Simulation summary

compound & space group & functional & result \\
\hline
Li3CuP3 & C2/m & DFT (r2SCAN) & energy width ΔE of the hyperbolic window 0.57 eV; mean ε2 over 800–2500 nm (interband only, no Drude term) 4.2 \\
Ba7Pt(BO3)6 & R-3 & DFT (r2SCAN) & bulk-to-shear modulus ratio 2.31; vl 4.63 km/s; shear wave velocity 2.43 km/s; average acoustic velocity 2.71 km/s; θ_Debye 330 K; minimum lattice contribution to the thermal conductivity 0.88 W/m·K \\